DFT results

Within BEEF-vdW, a Hf dopant on a Sr site in orthorhombic Sr2Pt3NiAl4 intermetallic (space group C222) (1/6 substitution) (remark: doubtful: it includes the strain energy of another functional's geometry) is found to have a substitution energy of 1.19 eV.
rhombohedral Ga2 In2 S1 Te3 (space group R3m) was studied in AM05, where its density of states within about 0.4 eV of the Fermi level equals 0.384 states/eV per atom.